Relaxed structures from a DFT study of a free-standing (001) film of 4 cation layers cut from α-PbO2-type (Pbcn) GeO2; indexed on a 4.3 × 5.3 × 4.8 Å cell, bare

They can include metastable forms, forms that only their symmetry keeps from distorting, and reference structures, such as a clean host or a free molecule. Many lattices were held, and may come from another functional. Learned potentials proposed many of the starting structures, and made any amorphous part.

A film (8 Ge and 16 O atoms), relaxed in r2SCAN+rVV10:
24
Lattice="4.3053 0 0 0 5.3237 0 0 0 23.3" pbc="T T F"
O 3.678 4.556 7.009
O 3.598 1.885 7.06
Ge 4.227 3.212 8.021
Ge 4.177 0.568 8.071
O 1.13 1.893 8.72
O 0.917 4.555 8.914
O 3.278 3.192 9.635
O 3.197 0.526 9.651
Ge 2.123 1.883 10.348
Ge 4.301 4.474 10.543
O 0.978 0.634 11.214
O 1.208 3.278 11.269
O 3.097 2.042 12.031
O 3.327 4.686 12.086
Ge 0.004 0.847 12.757
Ge 2.182 3.437 12.953
O 1.108 4.794 13.649
O 1.027 2.128 13.665
O 3.388 0.766 14.386
O 3.175 3.428 14.581
Ge 0.128 4.753 15.23
Ge 0.079 2.109 15.279
O 0.707 3.436 16.241
O 0.627 0.764 16.291
